DFT results

| Formula | Case | Functional | Closest Sb···Sb contact within the cluster [Å] | Closest contact with a surface P atom [Å] | Cluster charge by Bader (QTAIM) partitioning [e] | net spin magnetization of the cluster by Hirshfeld partitioning [Bohr magnetons] | Cluster–support adhesion energy, E_adh (gas-phase cluster fixed in the adsorbed geometry as reference, positive for binding) [eV] |
|---|---|---|---|---|---|---|---|
| Sb_3/InP(110) (clean surface) | lowest-energy 2D structure, lying flat | r2SCAN+rVV10 | 2.86 | 2.52 | 0.17 | 0.8 | 4.03 |